{"formula": "PdNiP", "sg": "P31m", "case": "neutral C interstitial, 27-atom cell", "xc": "DFT-PBE", "average DOS within approximately ±0.4 eV of the Fermi level [states/eV per atom]": 0.528}
{"formula": "Mo2PAs3", "sg": "Cm", "case": "silicon atom occupying an arsenic lattice site (site 1 of 3), dopant: Si, 16.7%", "xc": "DFT (r2SCAN)", "average DOS within approximately ±0.4 eV of the Fermi level [states/eV per atom]": 0.306}
{"formula": "SiGe", "sg": "Iba2", "case": "As substituting for Ge, 1 in 16", "xc": "DFT-PBE", "average DOS within approximately ±0.4 eV of the Fermi level [states/eV per atom]": 0.209}
{"formula": "Zr2CSn MAX phase", "case": "neutral carbon interstitial, 32-atom simulation cell", "xc": "r2SCAN+D3(BJ)", "average DOS within approximately ±0.4 eV of the Fermi level [states/eV per atom]": 0.353}
{"formula": "Ta3NbSe8", "sg": "P-6m2", "case": "iodine atom occupying a selenium lattice site (site 3 of 4), dopant: I, 12.5%", "xc": "DFT (LDA)", "average DOS within approximately ±0.4 eV of the Fermi level [states/eV per atom]": 0.438}
{"formula": "Nb2CIn MAX phase", "sg": "P63/mmc", "case": "Ti substituting for Nb, 1 in 16", "xc": "r2SCAN+SOC", "average DOS within approximately ±0.4 eV of the Fermi level [states/eV per atom]": 0.423}
{"formula": "Zr4C3N", "sg": "Pm-3m", "case": "neutral zirconium vacancy (next to 4 C and 2 N), 32-atom simulation cell", "xc": "DFT-PBE", "average DOS within approximately ±0.4 eV of the Fermi level [states/eV per atom]": 0.199}
{"formula": "TaNbN2", "sg": "P-6m2", "case": "S substituting for N, 1 in 24", "xc": "DFT-PBE", "average DOS within approximately ±0.4 eV of the Fermi level [states/eV per atom]": 0.197}